compound  case  theory  remark  result
Ge(OH)6²⁻ (aq)  octahedrally coordinated, singlet spin state  B3LYP-D4/C-PCM with no outer waters  -  highest harmonic vibrational frequency 3807 cm^-1
near-interfacial (V_In + H) defect in the a-Al2O3/bixbyite In2O3(001) heterostructure  in the bixbyite In2O3 region, d = 3.7 Å from interface 1  HSE  one site in one model; not checked against measurements  passivation reaction energy with respect to H2 molecules, with the Fermi level at midgap of bixbyite In2O3 (negative = exothermic) -2.68 eV
the reaction Ru(PhEt)* → Ru* + PhEt* on Ru(0001)  PhEt: ethylbenzene  harmonic transition-state theory on r²SCAN+rVV10//rev-vdW-DF2  the same calculation in rev-vdW-DF2 missed its lab check on barriers; DFT didn't follow the whole path  base-10 logarithm of the forward reaction rate constant in s⁻¹ at 200 °C 4.0; base-10 logarithm of the forward reaction rate constant in s⁻¹ at 300 °C 5.3; base-10 logarithm of the forward reaction rate constant in s⁻¹ at 400 °C 6.3; log10 of the reverse rate coefficient in s⁻¹ per surface site at 300 °C, for unit coverages of the reacting species 1.2
gas-phase dissociative electron attachment e⁻ + SiH3(tBu) → SiH2(tBu) + H⁻  -  CCSD(T)//ωB97X-D3(BJ)  not checked against measurements  minimum energy thermochemically required for the reaction at 0 K 3.21 eV